{"formula": "Heusler NbCo2Al", "sg": "Fm-3m", "xc": "HSE06", "total magnetic moment per atom [μ_B/atom]": 0.5, "lab value": "saturation moment per atom 0.338 μB (L2_1)"}
{"formula": "Ga₄Se₃S", "sg": "No. 12", "xc": "r2SCAN-L", "electron band mass [m0]": 0.19}
{"formula": "HgZn₃STe₃", "sg": "No. 156", "case": "(112̄0) slab, film 10.6 angstroms in thickness", "xc": "HSE12s", "theoretical energy band gap [eV]": 1.9}
{"formula": "LaAg₂Zn₂", "sg": "No. 139", "xc": "HSE06", "average DOS within approximately ±0.2 eV of the Fermi level [states/eV per atom]": 0.594}
{"formula": "WCuAl", "sg": "P3112", "case": "(0001) surface, 4.2 Å film", "xc": "LDA", "average DOS within approximately ±0.2 eV of the Fermi level [states/eV per atom]": 0.994}
{"formula": "Nb₅Bi", "sg": "No. 65", "xc": "rMS-RPBEl", "average DOS within approximately ±0.2 eV of the Fermi level [states/eV per atom]": 0.830}
{"formula": "RbLiRhF₆", "sg": "No. 149", "xc": "r2SCAN+rVV10", "remark": "doubtful", "hole effective mass (harmonic mean over directions) [m0]": 7.101}
{"formula": "YScN2", "sg": "I41/amd", "xc": "HISS", "theoretical energy band gap [eV]": 1.5}
{"formula": "SrBi2Al2O7", "sg": "R32", "case": "Sn substituting for Bi, 1 in 8", "xc": "optB88-vdW", "remark": "doubtful: it includes the strain energy of another functional's geometry", "substitution energy E_sub [eV]": 0.2}
{"formula": "LiEuO₂", "sg": "No. 62", "case": "(100) slab, film 5.6 angstroms in thickness", "xc": "GGA-PBEsol", "average DOS within approximately ±0.2 eV of the Fermi level [states/eV per atom]": 1.241, "near-EF spin polarization [%]": 100, "highest spin moment of any atom [Bohr magnetons]": 6.012}
{"formula": "Ca₂RuAgO₆", "sg": "No. 146", "xc": "MS1", "highest spin moment of any atom [Bohr magnetons]": 1.481}
{"formula": "SrLa₂ZrO₆", "sg": "No. 146", "xc": "HSE06", "lattice constant a [Å]": 6.010, "cell parameter along the c axis [Å]": 15.33}
{"formula": "Hf₂ZrRu₃Ge₂Si", "sg": "No. 38", "xc": "LDA", "average DOS within approximately ±0.4 eV of the Fermi level [states/eV per atom]": 0.477}
{"formula": "Hf₅Te₈", "sg": "No. 12", "case": "I-on-Te substitution (site 1 of 3), 1-in-16 replacement", "xc": "r²SCAN", "lattice constant a [Å]": 13.32, "unit-cell edge length b [Å]": 8.103, "cell parameter along the c axis [Å]": 9.615, "⟨d⟩ from the doped site to its 4 NNs [Å]": 3.102, "atomic volume change ΔΩ/Ω0 [%]": 0.135}
{"formula": "K₂BaMnV₂O₈", "sg": "No. 164", "case": "neutral O vacancy (2-fold site), 28-atom cell, chemical potentials of the pure elements", "xc": "r2SCAN+rVV10", "formation energy [eV]": 5.6}
{"formula": "BaAl₂S₄ (barium thioaluminate)", "sg": "No. 66", "xc": "GGA-PBEsol", "ΔEf [eV per atom]": -1.5}